Simulation summary

| Crystal | Symmetry | Case | Theory | Remark | Surface energy [J/m²] |
|---|---|---|---|---|---|
| Ni3Th3As4 | #220 | (3 1 0) surface plane, no spin | r2SCAN | may be polar | 1.49 |
| Cr7YNd8O24 | #2 | (0 2 -3) surface plane | r2SCAN | - | 1.42 |
| Mn2Li2Si2O7 | #40 | (1 1 0) surface plane | r²SCAN+U | - | 1.02 |
| Cu7SrO12 | #204 | (1 1 1) surface plane | r2SCAN | - | 1.20 |
| Ni4LuB | #191 | (10-10) surface plane, no spin | RPBE | - | 1.81 |
| VMgLiO4 | #63 | (0 1 0) surface plane | r2SCAN | - | 0.72 |
| CdSiN2 | #122 | (1 1 2) surface plane | r²SCAN+rVV10 | may be polar | 2.53 |
| GaIr17La27 | #1 | (0 1 -1) surface plane | r2SCAN | - | 0.77 |